First-principles data

Q: What does PBEsol give for Ga_Al^{0} (site 3 of 4) in GaAl4As4Sb [R3m] (simulation box of 40 atoms)?
A: The mean outward shift of the defect site's first shell of neighbours is 0.001 Å and the largest shift of a host atom is 0.006 Å.